{"compound": "borophosphosilicate glass with three B and two P to 14 Si (modelled as Si28B6P4O75)", "system": "reaction P-O + H2S → P-SH + H-O of one molecule with one P-O bond, mean over 3 typical bonds", "method": "r2SCAN on r2SCAN+rVV10 geometries", "remark": "the same calculation in r2SCAN+rVV10 missed its lab check on reaction energies; the glass is a bond-switching model", "ΔrE relative to the infinitely separated molecule and glass, negative if exoergic [eV]": 0.98}
{"compound": "the reaction MoOBr4* → MoBr4* + O* on Si-terminated Mo5Si3(110)", "method": "RPBE//rev-vdW-DF2", "remark": "this method puts whole depositions too far uphill", "reaction energy at infinite separation of the adsorbed species [eV]": -0.45}
{"compound": "the reaction N2H4* → 2 NH2* on Ir(211) precovered with 1.6 hfac per nm²", "system": "1.82 nm² cell, hfac: hexafluoroacetylacetonate", "method": "optB88-vdW//rev-vdW-DF2", "remark": "not checked against measurements", "reaction energy at infinite separation of the adsorbed species [eV]": -1.95}
{"compound": "β-Si3N4(0001) slab capped with 6.0 NH2/nm² and 6.0 NH/nm²", "system": "etch step (*N)2TiF2 + HCl(g) → (*N)TiClF2 + *NH (HCl breaking the Ti-N back bond; once the site has reacted with 1 HF; Ti in place of the reacting Si atom; the site also has a dative bond to *NH2), simulation cell of 1.50 nm²", "method": "RPBE//r2SCAN+rVV10", "remark": "not checked against measurements", "reaction energy from separated reactants to product [eV]": -0.98}
{"compound": "Ge(001)-2×1 with an outermost layer of Si, H-covered", "system": "reaction H* + H* → H2(g) (recombinative desorption) at neighbouring atoms of two dimers in one row (Si-H and Si-H), A = 2.56 nm² per surface cell", "method": "rev-vdW-DF2//r2SCAN+rVV10", "remark": "not checked against measurements", "ΔE to the non-interacting products (reaction energy) [eV]": 2.17, "energy change of reaction up to the adsorbed products [eV]": 2.11, "desorption energy of the volatile product [eV]": 0.06}
{"compound": "reaction Al(CH3CH(CH2)CH3)(Me-amd)* → Al(CH3CH(CH2)CH3)* + Me-amd* on Al-terminated Ni2Al3(10-11)", "system": "Me-amd: N,N'-dimethylacetamidinate", "method": "r2SCAN+rVV10//rev-vdW-DF2", "remark": "this method puts whole depositions too far uphill", "reaction energy at infinite separation of the adsorbed species [eV]": -0.03}
{"compound": "Zr2Al2O7 (amorphous)", "system": "reaction Zr-O + HBr → Zr-Br + H-O of one molecule with one Zr-O bond, a single bond of length 2.03 Å selected for low TS energy, target Zr bound to 7 O, departing O bound to 1 Al plus 2 Zr at 104° and 129° from the bond", "method": "r2SCAN on r2SCAN+rVV10 geometries", "remark": "the same calculation in r2SCAN+rVV10 missed its lab check on reaction energies; a learned potential made the glass; other bonds change too; the search is unsure in glasses with a metal; the molecule falls apart with no barrier; the attacked bond doesn't fully break", "ΔrE relative to the infinitely separated molecule and glass, negative if exoergic [eV]": 0.83}
{"compound": "CoH(PF3)4(ads) → CoH(PF3)3(ads) + PF3(ads) on Co(0001)", "method": "optB88-vdW//rev-vdW-DF2", "remark": "this method puts whole depositions too far uphill", "reaction energy at infinite separation of the adsorbed species [eV]": -2.09}
{"compound": "reaction Zr(cyclo[CCHCHCHCH])CpCl2* → ZrCpCl2* + cyclo[CCHCHCHCH]* on Al-terminated D023-ZrAl3(110)", "method": "optB88-vdW//rev-vdW-DF2", "remark": "this method puts whole depositions too far uphill", "reaction energy at infinite separation of the adsorbed species [eV]": 0.01}
{"compound": "cleavage of Si3H8* into SiH3SiHSiH3* + H* on a NiSi2(111) slab terminated by Si and pre-covered by 1.7 PF3 per nm²", "system": "in-plane cell area 1.15 nm²", "method": "optB88-vdW//rev-vdW-DF2", "remark": "not checked against measurements; an adsorbed state may be short-lived", "reaction energy at infinite separation of the adsorbed species [eV]": -0.85}
{"compound": "bond-breaking step N2O* → NO* + N* on oxygen-precovered molybdenum (110), 10.7 O nm⁻²", "system": "in-plane cell area 1.12 nm²", "method": "r2SCAN+rVV10//rev-vdW-DF2", "remark": "not checked against measurements; the layer rearranges into a higher form than its reference, and a lower one may exist; an adsorbed state may be short-lived; it may split as it lands; the layer has a lower arrangement that the search missed", "reaction energy at infinite separation of the adsorbed species [eV]": -2.48}
{"compound": "Pt(acac)(ads) + O(ads) → Pt(ads) + CH3C(O)2CHC(CH3)O(ads) on Pt(111)", "system": "acac: acetylacetonate", "method": "RPBE//rev-vdW-DF2", "remark": "this method puts whole depositions too far uphill", "reaction energy at infinite separation of the adsorbed species [eV]": 1.48}
{"compound": "reaction Ru(tmm)(CO)3* → Ru(CH2C(CH)CH2)(CO)3* + H* on Al/Ru-terminated RuAl(110)", "system": "tmm: trimethylenemethane", "method": "optB88-vdW//rev-vdW-DF2", "remark": "this method puts whole depositions too far uphill; a pose with a barely broken bond is lower; a ligand is bound by another atom than usual", "reaction energy at infinite separation of the adsorbed species [eV]": -1.26}
{"compound": "GaSb (110) surface, no adsorbates", "system": "etch step (*Sb)2(*SbH)GaCl → the surface without it + GaCl(g) (GaCl leaving; once the site has reacted with 1 HCl), surface area of 1.58 nm² per cell", "method": "RPBE//r2SCAN+rVV10", "remark": "not checked against measurements", "ΔEr for forming the separated products [eV]": 0.97, "energy to desorb the gaseous product [eV]": 0.43}
{"compound": "monoclinic HfO2(-111) with hydroxyl coverages of 2.3 OH/nm² (terminal) and 2.3 OH/nm² (bridging)", "system": "reaction O-H* + MoF6 → O-MoF5* + HF (first ligand exchange), A = 1.31 nm² per surface cell", "method": "ωB97M-V//r2SCAN+rVV10", "remark": "not checked against measurements; a surface atom is also pulled from its site; other bonds change too", "reaction energy from separated reactants to separated products [eV]": -3.03}
{"compound": "the reaction CH2C(O)CHCO* → CHC(O)CHCO* + H* on Rh(100)", "method": "optB88-vdW//rev-vdW-DF2", "remark": "not checked against measurements", "reaction energy at infinite separation of the adsorbed species [eV]": 0.45}
{"compound": "cleavage of hydrogen from surface-bound CHNH2, with CHNH and H both staying adsorbed, on NiAl(100) terminated by aluminum", "method": "optB88-vdW//rev-vdW-DF2", "remark": "not checked against measurements", "reaction energy at infinite separation of the adsorbed species [eV]": -1.01}
{"compound": "reaction TiCpCl3* + H* → TiCpCl2* + HCl* on Si/Ti-terminated Ti5Si3(0001)", "method": "rev-vdW-DF2", "remark": "this method puts whole depositions too far uphill; the program warned about an electronic state; an adsorbate's ring lies on the surface, and has nearly left its metal", "reaction energy at infinite separation of the adsorbed species [eV]": 1.06}
{"compound": "Ge(100)-2×1 with the dangling bond of every dimer atom saturated by one F", "system": "etch step (*Ge)2GeF2 + H(g) → (*Ge)GeHF2 + *Ge• (H• breaking the Ge-Ge back bond; once the site has reacted with 1 F2), simulation cell of 1.28 nm²", "method": "rev-vdW-DF2//r2SCAN+rVV10", "remark": "not checked against measurements", "reaction energy from separated reactants to product [eV]": -1.48, "ΔEr for the best of the sites examined (separated reactants to product) [eV]": -1.58}
{"compound": "ZnSnO3 (amorphous)", "system": "reaction Sn-O + HF → Sn-F + H-O of one molecule with one Sn-O bond, one representative site: d(Sn–O) = 2.04 Å, attacked Sn neighbors 6 O, leaving O neighbors 2 Sn + 1 Zn, ∠Sn–O–X = 127°, 128° from this bond", "method": "r2SCAN on r2SCAN+rVV10 geometries", "remark": "the same calculation in r2SCAN+rVV10 missed its lab check on reaction energies; a learned potential made the glass; other bonds change too; the search is unsure in glasses with a metal; the molecule falls apart with no barrier; the attacked bond doesn't fully break; includes a lasting rearrangement of the glass", "ΔrE relative to the infinitely separated molecule and glass, negative if exoergic [eV]": 0.08}
{"compound": "reaction Cu(cod)* → Cu(cyclo[CCH2CH2CHCHCH2CH2CH])* + H* on Al/Cu-terminated θ-CuAl2(101)", "system": "cod: 1,5-cyclooctadiene", "method": "r2SCAN+rVV10//rev-vdW-DF2", "remark": "this method puts whole depositions too far uphill", "reaction energy at infinite separation of the adsorbed species [eV]": -0.12}
{"compound": "reaction TaHCp2(NH)* → TaHCp2* + NH* on N-terminated ε-TaN(10-11)", "method": "RPBE//rev-vdW-DF2", "remark": "this method puts whole depositions too far uphill; an adsorbate's ring lies on the surface, and has nearly left its metal", "reaction energy at infinite separation of the adsorbed species [eV]": -0.52}
{"compound": "reaction H2* → 2 H* on Ru/Si-terminated CsCl-type RuSi(110) precovered with 14.4 H per nm²", "system": "in-plane cell area 0.97 nm²", "method": "RPBE//rev-vdW-DF2", "remark": "not checked against measurements", "reaction energy at infinite separation of the adsorbed species [eV]": 0.09}
{"compound": "CH3NH* → CH3* + NH* on HfSi(210) (Si-term., b < c < a)", "method": "optB88-vdW//rev-vdW-DF2", "remark": "not checked against measurements", "reaction energy at infinite separation of the adsorbed species [eV]": -0.74}